Simulation summary

LAK on r2SCAN geometries gives an O atom (bonded to 1 In, 1 Ga and 1 Zn; 2.76 Å from the defect) at an O vacancy holding one H (charge -1; as H on metal; the missing O was bonded to 2 In and 1 Ga; nearest metals Zn at 1.5 Å, In at 1.9 Å, Zn at 2.1 Å, Zn at 2.6 Å and Ga at 3.0 Å) in InGaZnO4 (amorphous, quench rate = 270 K/ps) (remark: such values missed their lab check; a learned potential made the glass; metals trap two of the electrons, and in HSE06 such forms are almost never as stable as charge +1; includes a lasting rearrangement of the glass) a ¹⁷O C_Q of 5.82 MHz.
LAK on r2SCAN geometries predicts that an O atom (bonded to 2 In, 1 Ga and 1 Zn at 1.88 to 2.31 Å) in amorphous In-Ga-Zn-O (In:Ga:Zn = 3:1:2) (non-defective cell, melt-quench realization 3) (remark: such values missed their lab check; a learned potential made the glass) has a ¹⁷O C_Q of 2.87 MHz.
HSE06 on r2SCAN geometries gives an O atom (bonded to 2 In and 1 Ga; 3.54 Å from the defect) at interstitial H (charge -1; as a hydroxyl; nearest metals In at 2.7 Å, In at 2.7 Å, In at 2.7 Å, Ga at 2.8 Å and In at 3.2 Å) in amorphous indium gallium oxide with an atomic In:Ga ratio of 3:1 (remark: such values missed their lab check; a learned potential made the glass; metals trap two of the electrons, and in HSE06 such forms are almost never as stable as charge +1; includes a lasting rearrangement of the glass) a ¹⁷O C_Q of 5.48 MHz.
r2SCAN predicts that an O atom (bonded to 2 In and 1 Ga; to 2 In and 2 Ga without the defect; 1.82 Å from the defect) at an O vacancy holding one H (charge +1; as H on metal; the missing O was bonded to 2 In and 2 Ga; nearest metals In at 2.2 Å, Ga at 2.4 Å, Ga at 2.4 Å, In at 2.8 Å and Ga at 3.4 Å) in amorphous indium gallium oxide with an atomic In:Ga ratio of 1:1 (remark: such values missed their lab check; a learned potential made the glass) has a ¹⁷O C_Q of 5.60 MHz and an electric-field-gradient (EFG) asymmetry η of 0.50.
r2SCAN gives an O atom (bonded to 1 In and 3 Zn at 1.95 to 2.26 Å) in amorphous In-Ga-Zn oxide (In:Ga:Zn = 1:1:4) (defect-free, quenched sample 4) (remark: such values missed their lab check; a learned potential made the glass) a ¹⁷O C_Q of -2.14 MHz and an electric-field-gradient (EFG) asymmetry η of 0.39.
HSE06 on r2SCAN geometries predicts that an O atom (bonded to 1 In and 3 Zn at 1.92 to 2.18 Å) in amorphous In-Ga-Zn-O (In:Ga:Zn = 5:1:6) (non-defective cell, melt-quench realization 2) (remark: such values missed their lab check; a learned potential made the glass) has a ¹⁷O C_Q of -2.48 MHz.
LAK on r2SCAN geometries gives an O atom (neighbours In at 2.09 Å (which has 5 O), In at 2.11 Å (5 O), Ga at 2.14 Å (5 O), In at 2.19 Å (6 O); 3.52 Å from the defect) at interstitial H (charge -1; as H on metal; nearest metals In at 1.9 Å, In at 2.0 Å, Zn at 2.5 Å, Ga at 2.7 Å and Zn at 3.1 Å) in amorphous In-Ga-Zn-O (In:Ga:Zn = 2:2:1) (remark: such values missed their lab check; a learned potential made the glass; usually not the lowest form at this charge; includes a lasting rearrangement of the glass) a ¹⁷O C_Q of -1.23 MHz and an electric-field-gradient (EFG) asymmetry η of 0.69.
LAK on r2SCAN geometries gives an O atom (bonded to 1 In, 1 Ga and 1 Zn; 3.49 Å from the defect) at interstitial H (charge -1; as a hydroxyl; nearest metals Ga at 2.3 Å, Ga at 2.4 Å, Zn at 2.6 Å, Zn at 2.6 Å and Zn at 2.6 Å) in amorphous In-Ga-Zn-O (In:Ga:Zn = 2:1:1) (remark: such values missed their lab check; a learned potential made the glass; it may ionize in a larger cell; metals trap two of the electrons, and in HSE06 such forms are almost never as stable as charge +1) a ¹⁷O C_Q of 4.18 MHz.
LAK on r2SCAN geometries predicts that an O atom (bonded to 4 Ga at 1.87 to 2.32 Å) in Ga2O3 (amorphous) (non-defective cell, melt-quench realization 1) (remark: such values missed their lab check; a learned potential made the glass; the sign means little, as η is near 1) has a ¹⁷O C_Q of -2.11 MHz.
r2SCAN gives an O atom (bonded to 2 In and 2 Zn at 1.95 to 2.28 Å) in amorphous indium zinc oxide with an atomic In:Zn ratio of 1:1 (non-defective cell, melt-quench realization 4) (remark: such values missed their lab check; a learned potential made the glass; the sign means little, as η is near 1) a ¹⁷O C_Q of 1.84 MHz and an electric-field-gradient (EFG) asymmetry η of 0.97.
r2SCAN predicts that an O atom (bonded to 3 In and 1 Zn at 1.90 to 2.29 Å) in amorphous In-Ga-Zn-O (In:Ga:Zn = 5:1:3) (non-defective cell, melt-quench realization 2) (remark: such values missed their lab check; a learned potential made the glass; the sign means little, as η is near 1) has a ¹⁷O C_Q of 2.18 MHz and an electric-field-gradient (EFG) asymmetry η of 0.94.
HSE06 on r2SCAN geometries gives an O atom (bonded to 2 Ga and 1 Zn; 3.23 Å from the defect) at an O vacancy (charge 0; the missing O was bonded to 1 In, 1 Ga and 2 Zn; nearest metals Ga at 1.5 Å, Zn at 1.5 Å, Zn at 2.3 Å, In at 2.7 Å and Ga at 3.4 Å) in amorphous In-Ga-Zn-O (In:Ga:Zn = 1:3:2) (remark: such values missed their lab check; a learned potential made the glass) a ¹⁷O C_Q of 4.57 MHz.
HSE06 on r2SCAN geometries predicts that an O atom (bonded to 1 Ga and 2 Zn; 3.43 Å from the defect) at interstitial H (charge -1; as a hydroxyl; nearest metals Zn at 2.3 Å, Zn at 2.5 Å, Zn at 2.6 Å, In at 2.9 Å and Zn at 2.9 Å) in amorphous In-Ga-Zn oxide (In:Ga:Zn = 1:1:2) (remark: such values missed their lab check; a learned potential made the glass; it may ionize in a larger cell; metals trap two of the electrons, and in HSE06 such forms are almost never as stable as charge +1; includes a lasting rearrangement of the glass) has a ¹⁷O C_Q of 4.87 MHz.
LAK on r2SCAN geometries predicts that an O atom (bonded to 3 In and 1 Zn; 2.89 Å from the defect) at an O vacancy (charge +2; the missing O was bonded to 1 In, 1 Ga and 2 Zn; nearest metals Zn at 1.8 Å, In at 2.1 Å, Zn at 2.5 Å, Ga at 2.7 Å and Zn at 3.1 Å) in amorphous In-Ga-Zn-O (In:Ga:Zn = 2:1:3) (remark: such values missed their lab check; a learned potential made the glass; includes a lasting rearrangement of the glass) has a ¹⁷O C_Q of -2.13 MHz.
HSE06 on r2SCAN geometries gives an O atom (bonded to 2 In and 2 Zn; 3.78 Å from the defect) at an O vacancy (charge 0; the missing O was bonded to 2 In, 1 Ga and 1 Zn; nearest metals Ga at 1.6 Å, In at 1.7 Å, Zn at 2.1 Å, In at 2.5 Å and In at 3.5 Å) in amorphous In-Ga-Zn-O (In:Ga:Zn = 2:3:1) (remark: such values missed their lab check; a learned potential made the glass) a ¹⁷O C_Q of -1.87 MHz.
LAK on r2SCAN geometries predicts that an O atom (bonded to 2 In and 2 Ga; 3.75 Å from the defect) at interstitial H (charge -1; as a hydroxyl; nearest metals In at 2.7 Å, In at 2.7 Å, In at 3.0 Å, In at 3.3 Å and In at 3.5 Å) in amorphous In-Ga-Zn-O (In:Ga:Zn = 3:1:1) (remark: such values missed their lab check; a learned potential made the glass; it may ionize in a larger cell; metals trap two of the electrons, and in HSE06 such forms are almost never as stable as charge +1) has a ¹⁷O C_Q of 1.95 MHz.
HSE06 on r2SCAN geometries predicts that an O atom (bonded to 1 In and 2 Ga; to 1 In and 3 Ga without the defect; 2.78 Å from the defect) at an O vacancy (charge 0; the missing O was bonded to 2 In and 2 Ga; nearest metals In at 2.0 Å, In at 2.0 Å, Ga at 2.1 Å, Ga at 2.5 Å and Ga at 3.1 Å) in amorphous indium gallium oxide with an atomic In:Ga ratio of 1:5 (remark: such values missed their lab check; a learned potential made the glass) has a ¹⁷O C_Q of 4.12 MHz.
HSE06 on r2SCAN geometries predicts that an O atom (bonded to 1 In, 1 Ga and 2 Zn; 3.84 Å from the defect) at interstitial H (charge +1; as a hydroxyl; nearest metals Zn at 2.5 Å, In at 2.6 Å, Ga at 2.6 Å, In at 3.3 Å and Ga at 3.4 Å) in amorphous In-Ga-Zn-O (In:Ga:Zn = 4:2:3) (remark: such values missed their lab check; a learned potential made the glass; includes a lasting rearrangement of the glass) has a ¹⁷O C_Q of 1.21 MHz.
HSE06 on r2SCAN geometries predicts that an O atom (bonded to 1 Ga and 2 Zn; 3.31 Å from the defect) at interstitial H (charge -1; as H on metal; nearest metals Ga at 1.6 Å, Zn at 2.1 Å, In at 2.7 Å, Zn at 3.2 Å and Ga at 3.3 Å) in amorphous In-Ga-Zn-O (In:Ga:Zn = 1:3:6) (remark: such values missed their lab check; a learned potential made the glass; usually not the lowest form at this charge; includes a lasting rearrangement of the glass) has a ¹⁷O C_Q of 4.10 MHz.
LAK on r2SCAN geometries gives an O atom (bonded to 3 In and 1 Zn; 2.82 Å from the defect) at interstitial H (charge -1; as a hydroxyl; nearest metals Zn at 2.2 Å, Zn at 2.4 Å, Zn at 2.4 Å, In at 2.6 Å and Zn at 2.7 Å) in amorphous In-Zn oxide (In:Zn = 1:3) (remark: such values missed their lab check; a learned potential made the glass; it may ionize in a larger cell; metals trap two of the electrons, and in HSE06 such forms are almost never as stable as charge +1; includes a lasting rearrangement of the glass; the sign means little, as η is near 1) a ¹⁷O C_Q of -1.94 MHz.
LAK on r2SCAN geometries predicts that an O atom (bonded to 1 Ga and 2 Zn; 3.48 Å from the defect) at an O vacancy holding one H (charge -1; as H on metal; the missing O was bonded to 2 Ga and 2 Zn; nearest metals Ga at 1.3 Å, Zn at 1.8 Å, Zn at 2.1 Å, Zn at 3.2 Å and Zn at 3.4 Å) in amorphous gallium zinc oxide with an atomic Ga:Zn ratio of 1:1 (remark: such values missed their lab check; a learned potential made the glass; metals trap two of the electrons, and in HSE06 such forms are almost never as stable as charge +1) has a ¹⁷O C_Q of 4.12 MHz.
HSE06 on r2SCAN geometries predicts that an O atom (bonded to 2 In and 1 Zn at 1.98 to 2.19 Å) in amorphous In-Zn oxide (In:Zn = 2:1) (defect-free, quenched sample 2) (remark: such values missed their lab check; a learned potential made the glass; the sign means little, as η is near 1) has a ¹⁷O C_Q of 2.85 MHz.
LAK on r2SCAN geometries gives an O atom (bonded to 1 In and 2 Ga; 2.86 Å from the defect) at an O vacancy holding two H (charge 0; as two H on metals; the missing O was bonded to 1 In and 2 Ga; nearest metals Ga at 2.1 Å, Ga at 2.4 Å, In at 2.5 Å, Ga at 2.9 Å and Ga at 3.3 Å) in amorphous In-Ga-Zn-O (In:Ga:Zn = 1:4:1) (remark: such values missed their lab check; a learned potential made the glass) a ¹⁷O C_Q of 5.47 MHz.
LAK on r2SCAN geometries gives an O atom (neighbours Zn at 1.94 Å (which has 5 O), In at 2.04 Å (6 O), In at 2.05 Å (5 O); 3.16 Å from the defect) at an O vacancy (charge 0; the missing O was bonded to 3 In and 1 Zn; nearest metals In at 1.9 Å, In at 2.0 Å, In at 2.4 Å, Zn at 2.7 Å and Ga at 3.6 Å) in amorphous In-Ga-Zn oxide (In:Ga:Zn = 4:1:1) (remark: such values missed their lab check; a learned potential made the glass; it may ionize in a larger cell) a ¹⁷O C_Q of 4.39 MHz and an electric-field-gradient (EFG) asymmetry η of 0.11.
LAK on r2SCAN geometries gives an O atom (bonded to 3 In; 2.99 Å from the defect) at interstitial H (charge -1; as H on metal; nearest metals Zn at 1.7 Å, In at 1.8 Å, In at 2.4 Å, In at 3.1 Å and Zn at 3.6 Å) in amorphous In-Ga-Zn-O (In:Ga:Zn = 2:1:2) (remark: such values missed their lab check; a learned potential made the glass; usually not the lowest form at this charge) a ¹⁷O C_Q of 4.87 MHz.
LAK on r2SCAN geometries gives an O atom (bonded to 1 Ga and 2 Zn at 1.83 to 1.98 Å) in amorphous In-Ga-Zn-O (In:Ga:Zn = 1:2:1) (non-defective cell, melt-quench realization 3) (remark: such values missed their lab check; a learned potential made the glass) a ¹⁷O C_Q of -2.87 MHz.